First-principles data

CsCl-type TiFe, elements: metals by DFT-r2SCAN => minimum site-exchange energy of two unlike atoms 2.27 eV
Ba₂ThSn₂P₄ [P3̄m1, no. 164], elements: metals by r2SCAN+rVV10 => minimum site-exchange energy of two unlike atoms 1.07 eV
Hg₃Te₂Se [Imm2, no. 44] by r2SCAN+rVV10 => minimum site-exchange energy of two unlike atoms 2.17 eV
Ba₄PtSe₃ [I4/mmm, no. 139], elements: metals by r2SCAN+rVV10 (remark: another defect is cheaper) => minimum site-exchange energy of two unlike atoms 7.54 eV
TaIrSi [Pnma, no. 62], elements: metals by DFT-r2SCAN => minimum site-exchange energy of two unlike atoms 2.88 eV
K₂ZnZrS₄ [Cm, no. 8], elements: metals by DFT-r2SCAN => minimum site-exchange energy of two unlike atoms 1.75 eV
TaGe [P2₁3, no. 198] by DFT-r2SCAN => minimum site-exchange energy of two unlike atoms 3.41 eV
YPd [Pnma, no. 62] by DFT-r2SCAN (remark: another defect is cheaper) => minimum site-exchange energy of two unlike atoms 2.97 eV
ScRhGe [P6̄2m, no. 189], elements: metals by DFT-r2SCAN => minimum site-exchange energy of two unlike atoms 2.25 eV
SrPd₃Ti₄O₁₂ [Im3̄, no. 204], elements: metals by DFT-HSE06 => minimum site-exchange energy of two unlike atoms 1.62 eV
Mg₄PoSe₃ [P6̄m2, no. 187], elements: metals by DFT-r2SCAN => minimum site-exchange energy of two unlike atoms 6.92 eV
RbCu₂PaS₄ [Cmcm, no. 63] by DFT-r2SCAN (remark: another defect is cheaper) => minimum site-exchange energy of two unlike atoms 2.84 eV
Hf₂N₂Po [P4₂/nmc, no. 137], elements: metals by DFT-r2SCAN => minimum site-exchange energy of two unlike atoms 10.38 eV
Th₃Ni₃Sb₄ [R3m, no. 160] by DFT-r2SCAN => minimum site-exchange energy of two unlike atoms 0.39 eV
Zr₂Ni₂Sn [P4₂/mnm, no. 136], elements: metals by DFT-r2SCAN => minimum site-exchange energy of two unlike atoms 2.04 eV